First-principles data

formula; symmetry; case; theory; result
hexagonal MoVS4; P-6m2; -; LDA (VWN); "density of states within about 0.2 eV of the Fermi level 0.513 states/eV per atom; largest spin moment on one atom 0.000 μB"
Zr10Al3P3; P-62m; -; SevenNet-0 (machine-learned potential); "shear modulus (Hill average) 29.26 GPa; Young's modulus (Hill average) 80.05 GPa; elastic constant C11 157.1 GPa; elastic constant C12 104.1 GPa; elastic constant C13 69.10 GPa; elastic constant C33 126.8 GPa"
orthorhombic Hf2N2O; Cmc21; -; PET-MAD-S 1.6 (machine-learned potential); volume 20.3 Å³/atom
orthorhombic CrMoNi6; Pmm2; -; PBE; net moment 0.22 μB/atom
Sr2LaCr3O8; P4/mmm; -; r2SCAN; net moment 0.00 μB/atom
orthorhombic SnSiGe2; Pmm2; -; r2SCAN; mean Fermi velocity 10.90 10⁵ m/s
trigonal Co2NCl; P3m1; -; PBEsol; "density 5.619 g/cm³; mean distance to the nearest neighbour 1.915 Å; lattice constant a 3.123 Å; mean distance from the Cl site to its 4 nearest neighbours 2.317 Å"
tetragonal SnGeC14; P-4m2; ε_biax = +0.5% in the (001) plane; HSE06; theoretical smallest direct gap 2.862 eV